Calculated properties

triclinic Zn₂BiVO₆ (#2), Ti atom occupying a Bi lattice site (Ti_Bi), 1 in 4 by PBEsol -> energy of substitution -2.94 eV
AuInBi (P63mc) by PET-OMat-S (machine-learned potential) -> minimum optical phonon frequency ω_min at the Γ point (imaginary modes negative) 20.18 cm⁻¹
FeSi (Pm-3m), (110) surface, 13.5 Å film by r²SCAN -> D(E) averaged from about 0.2 eV below to about 0.2 eV above EF 0.281 states/eV per atom
Fe2P2O7 (P21/c), (010) surface, 4.9 Å film by PBEsol+DMFT -> largest screened d-shell local moment in the paramagnetic phase 3.897 Bohr magnetons, largest instantaneous d-shell magnetic moment 3.910 Bohr magnetons
hexagonal Ti₆CuAl (#187), neutral Ti monovacancy (V_Ti) (site 2 of 2), 24-atom cell by rVV10 -> D(E) averaged from about 0.4 eV below to about 0.4 eV above EF 1.354 states/eV per atom
orthorhombic Sr₈Cu₇Pd (#25), middle pair by HSE06 -> D(E) averaged from about 0.4 eV below to about 0.4 eV above EF 0.491 states/eV per atom
(110) cubic LiBa₂RuO₆ surface (#225), 8.5 Å film by PBEsol (remark: doubtful) -> work function Φ 4.89 eV
YZr3 (P63/mmc) by r²SCAN -> a-axis lattice constant 6.698 Å, cell parameter along the c axis 5.225 Å, density 5.931 g cm⁻³, average nearest-neighbor distance ⟨dNN⟩ 3.230 Å, shortest interatomic distance 3.209 Å
(112̄0) trigonal NaTl₂CrCl₆ surface (#164), 13.8 Å film by r2SCAN+rVV10 -> largest local spin magnetic moment μ_spin 2.813 Bohr magnetons
orthorhombic TaNb₂MoSe₈ (#25), neutral Mo-on-Se antisite (Mo_Se) (site 4 of 4), 24-atom cell, from the pure elements by rev-vdW-DF2 -> ΔEf 3.86 eV
monoclinic ordered In₀.₅Al₀.₅I₂ (#11), neutral In monovacancy (V_In), 24-atom cell by rVV10 -> computed largest energy gap near the Fermi level 2.505 eV, computed electronic gap between occupied and empty levels 0.080 eV
Ti3Co2Cu3 (P-62m), (10-10) surface, 16.8 Å film by r²SCAN -> average nearest-neighbor distance ⟨dNN⟩ 2.435 Å, film thickness (nucleus to nucleus) 15.41 Å, shortest interatomic distance 2.310 Å
monoclinic Fe₃CoNi₆ (#11) by PET-OMat-S (machine-learned potential) -> atomic volume 11.0 Å³ per atom
(010) monoclinic BaCuBiSe₃ surface (#11), 4.2 Å film by HSEsol -> computed direct gap Eg,dir 2.297 eV
rock-salt silver fluoride by LDA -> D(E) averaged from about 0.2 eV below to about 0.2 eV above EF 0.651 states/eV per atom, ⟨vF⟩ 1.884 10⁵ m/s
(010) monoclinic SnTiO₃ surface (#11), 3.7 Å film by r²SCAN -> VBM depth below vacuum 6.30 eV